DFT results

Crystal; System; Theory; Remark; Result
dried a-SiO2 with strained, exposed Si sites and 1.4 free OH/nm²; reaction BCl3 → BCl2* + Cl* (opening one of the surface's Si-O bonds), surface cell area 1.45 nm²; r²SCAN+rVV10; "one patch of a glass that a learned potential made; the slab has a lower form"; "d_TS(B–O) of the bond formed in the reaction 2.24 Å; d_TS(Cl–Si) of the bond formed in the reaction 2.90 Å; B–Cl separation at the saddle point for the bond that breaks 1.78 Å; O–Si separation at the saddle point for the bond that breaks 1.72 Å; TS imaginary frequency (lower bound) 139 1/cm; zero-point energy correction to the transition-state energy relative to the separated reactants -0.01 eV"
a-InGaZnO4 (cooling rate 270 K/ps); "In atom (bonded to 5 O; to 6 O without the defect; 2.59 Å from the defect) at an O vacancy holding two H (charge +2; as one H on metal and a hydroxyl; the missing O was bonded to 2 In and 2 Ga; nearest metals Ga at 1.8 Å, In at 2.0 Å, Ga at 2.4 Å, In at 2.6 Å and In at 3.7 Å)"; HSE06 on r²SCAN geometries; "such values missed their lab check, which had only other elements; a learned potential made the glass"; quadrupole coupling constant C_Q of ¹¹⁵In -148 MHz